Formula & Case & Theory & Remark & Principal ¹¹⁹Sn hyperfine value (smallest in size) [MHz] & Principal ¹¹⁹Sn hyperfine value (middle in size) [MHz] & Principal ¹¹⁹Sn hyperfine value (largest in size) [MHz] \\
\hline
tetragonal rutile tin(IV) oxide & Si substituting for Sn, charge +1, spin 1/2, about C2v symmetry, nucleus: Sn with 6 O at 2.03 to 2.24 Å, 2.24 Å from the atom with the most spin, mean of 2 alike & HSE06 hybrid DFT & the isotropic part lacks core polarization & 92.0 & 96.5 & 113 \\